Simulation summary

Calculations on MgZnAl (Imma) with DFT-r2SCAN yield an occupation n_3d per Zn atom of 9.9, a barycentre of the filled part of the Zn 3d band referenced to the Fermi energy of -8.05 eV, an occupation n_3p per Al atom of 3.2 and a barycentre of the filled part of the Al 3p band referenced to the Fermi energy of -3.85 eV.

With r2SCAN+U+rVV10, we obtain for NaNiCl4 (P-1) an energy above the convex hull of 132 meV atom⁻¹ and a density of 2.85 g/cc.

Calculations on Fe$_3$PdP$_4$ (Pm) with DFT-r2SCAN yield a resistivity–mean free path product along the worst axis of 64.6 ×10⁻¹⁶ Ω m² and a current spin polarisation P of 32 %.

With r2SCAN+U, we obtain for Cs3PbCo2F9 (P-3m1) an occupation n_5p per Cs atom of 5.9, a band center ε_5p − E$_{VBM}$ of occupied Cs states of -6.28 eV, an occupation n_6s per Pb atom of 1.9, a band center ε_6s − E$_{VBM}$ of occupied Pb states of -5.31 eV, an occupation n_6p per Pb atom of 0.7 and a band center ε_6p − E$_{VBM}$ of occupied Pb states of -4.56 eV.